Computed values

Task: estimate the ωB97M-V/SMD//B3LYP-D4 result for intermediate 1 in the scission of the Si-N bond of SiCN (cluster model SiF₃-N(CH₃)₂) by the OH⁻ anion in an aqueous medium (3 further explicit waters, etchant at 1 mol/L, associative path; at this point: adduct).
Answer: Si-N WBO (bond to leaving group) 0.70, intrinsic atomic orbital (IAO) charge on the Si center 1.94 e, IAO charge on the leaving N -0.70 e and Si–O Wiberg index for the newly created bond 0.69

Q: What does r2SCAN+rVV10 give for a shorted capacitor of wurtzite Al0.67Sc0.33N (0001) between Ti-ended TiN(111) electrodes (8 cation planes thick, ordered alloy with zigzag chains of the rarer cation, rock-salt TiN strained to fit the film, abrupt single-domain model, polarized from bottom to top, with one added H atom in the layer of cation plane 5 from the bottom, one per 55 Å², neutral cell, planes counted from the interface that the polarization points away from) (remark: not checked against measurements; the electrode is strained by up to 5.6%)?
A: The N(EF) in cation plane 1 is 0.047 per eV per cation, the N(EF) in cation plane 2 is 0.0096 per eV per cation, the N(EF) in cation plane 3 is 0.0013 per eV per cation, the N(EF) in cation plane 4 is 0.00039 per eV per cation, the N(EF) in cation plane 5 is 0.00021 per eV per cation and the N(EF) in cation plane 6 is 0.00083 per eV per cation.

Q: What does r2SCAN give for a Ga atom (bonded to 4 O; 3.70 Å from the defect) at an O vacancy holding two H (charge 0; as two H on metals; the missing O was bonded to 1 In and 2 Ga; nearest metals Ga at 1.6 Å, Ga at 2.1 Å, In at 2.4 Å, Ga at 3.2 Å and Ga at 3.6 Å) in amorphous In-Ga oxide (In:Ga = 1:5) (remark: such values missed their lab check; a learned potential made the glass)?
A: The gallium-71 quadrupolar coupling C_Q is 8.9 MHz and the ηQ is 0.27.

Q: What does HSE06 + transition-state theory with a kT/h prefactor give for a regular Al-O bond near the interface of Al₂O₃ on As-terminated In₀.₅Ga₀.₅As(001) (1.0 Å into the amorphous Al2O3 from interface 1, the upper As-terminated (001) face of In0.5Ga0.5As against Al2O3, total charge 0, reaction: Al-O + NH3 → Al-NH2 + H-O) (remark: one path at one site in one model; the bonds that change differ from those named; an end point may not be fully relaxed; not checked against measurements)?
A: The order of magnitude, log10(k/s⁻¹), of the forward rate with zero-point vibrational energy correction at 125 °C is -21.3 and the order of magnitude, log10(k/s⁻¹), of the forward rate with zero-point vibrational energy correction at 400 °C is -7.1.

Q: What does rev-vdW-DF2 give for an adsorbed niobium cluster of 5 atoms on single-layer WS₂ (lowest total energy among the structures sampled, no cluster-surface reaction) (remark: the same calculation in r2SCAN+rVV10 missed its lab check; the intact adatom is only metastable)?
A: The energy released per atom when isolated adatoms aggregate into the cluster (positive if exothermic) is 2.51 eV and the single-atom removal energy, referenced to an isolated adatom on the surface is 3.48 eV.

Task: estimate the rev-vdW-DF2 result for atomic O on the Si-terminated hexagonal MoSi2(10-11) surface (the most weakly bound atom of an adsorbed layer of 9.8 O atoms/nm² (7 per cell), with the others left on the surface, most stable site) (remark: the layer reconstructs the surface, and other reconstructions may be lower).
Answer: O vibrational frequency (lowest of three modes, frozen lattice) 241 cm^-1, middle of the three vibrational frequencies of O (host atoms fixed) 463 cm^-1 and frequency ν of the stiffest of the three localized O modes with the host held fixed 623 cm^-1

Task: estimate the r2SCAN molecular dynamics result for the recoil ejection of H from the surface of fluorinated monoclinic HfO2(001), with 7.6 bridging F per nm², then modified (added HF: 0.9 per nm²) (single trajectory, H bonded to 1 surface O atom and 0.04 Å lower than the highest atom, given 5.681 eV of kinetic energy along the outward normal, 1.06 nm² supercell, T = 0 K).
Answer: F_restoring on H at t = 1.79 fs 5.67 eV/Å, F_restoring on H at t = 4.52 fs 2.46 eV/Å, F_restoring on H at t = 9.25 fs 0.57 eV/Å and F_restoring on H at t = 16.17 fs 0.09 eV/Å

Q: What does optB88-vdW on rev-vdW-DF2 geometries give for an ordered monolayer of the carboxylic acid C7H5F9O2 (R-COOH → RCOO* + H*, R = 1H,1H,2H,2H-perfluorohexyl, H* on a surface anion) on bare rutile SnO2(110) (2.33 molecules per nm², 1 per cell) (remark: this kind of calculation missed its lab check; sensitive to the slab's thickness; such changes were mostly too negative)?
A: The coating-induced vacuum level shift without band bending is -0.81 eV.

Task: estimate the PBEsol ΔSCF on r2SCAN+rVV10 geometries result for an N atom (bonded to 2 C and Ga) of intact adsorbed Ga(NMe2)3 on amorphous InGaZnO₄ surface at a coverage of 6.9 OH per nm² (adsorbate coverage of 0.86 per nm²) (remark: not checked against measurements; one small patch, and a learned potential made the glass; the surface is metastable, as it has a lower form; a bond of the surface opens).
Answer: core-level N 1s binding-energy shift (relative to N bonded to 2 C and Ga in gaseous Ga(NMe2)3) -0.80 eV

Task: estimate the HSEsol result for Na in an interstitial position neighboring C incorporated on the O sublattice in α-quartz SiO₂ (ground-state configuration in each charge state) (remark: not checked against measurements).
Answer: trace of the relaxation volume tensor for q = -1, EF at the VBM 26.8 Å³, relaxation volume ΔV_rel of the -1 charge state, Fermi energy at the conduction band edge 10.1 Å³, strain derivative of the defect formation energy, dE_f/dε, for biaxial tension in the (001) plane, q = -1, EF at the VBM -96 meV/%, lowest slope of formation energy vs. tensile strain among defect orientations, uniaxial stress along [100], charge -1, Fermi level at the valence band maximum -54 meV/% and maximum strain derivative of the defect formation energy over orientations, uniaxial tension along [100], charge state -1, Fermi level at the VBM -24 meV/%

Q: What does LAK on r2SCAN geometries give for diamond (Fd-3m) with 3.12% of the C atoms replaced by As (5.5×10²¹ cm⁻³) (periodic neutral impurities, r2SCAN lattice of the undoped host, spin-orbit coupling neglected) (remark: not checked against measurements)?
A: The number of delocalised electrons contributed per dopant is 1.

Q: What does r2SCAN + harmonic transition-state theory give for the •Ge≡Ge3 defect near the HfO₂/Ge(001) interface (0.7 Å into the Ge from interface 2, the lower (001) face of Ge against HfO2, total charge 0, reaction: Ge-H + H′2 → Ge-H′ + HH′) (remark: one path at one site in one model; an end point may not be fully relaxed; more than one step, with one saddle converged; only H's modes are counted; no tunnelling; not checked against measurements)?
A: The H/D KIE for the reverse step at 125 °C is 2.2 and the H/D KIE for the reverse step at 400 °C is 2.1.